[r2SCAN+rVV10] hydroxylated rutile SnO2(110), with 4.7 terminal OH and 4.7 bridging OH per nm², surface O atom (bonded to 2 Sn, and to Ga of the adsorbate; 0.7 Å below the adsorbate-free surface's top heavy atom) beside the adsorbed product of the step O-GaMe2* + H2O → O-GaMe(OH)* + CH4 (earlier: GaMe3 binds at O-H and loses Me as CH4), coverage 0.78 per nm² (remark: the product may have lower forms): shortest O–Sn bond = 2.06 angstrom, longest O–Sn bond length = 2.07 angstrom, bond length between surface O and adsorbate Ga = 1.91 angstrom